First-principles data

Within rev-vdW-DF2, the Ni_W-V_S defect pair in a free-standing 2H-WS2 monolayer is found to have a most stable charge with Fermi level in mid gap of 0.00 e.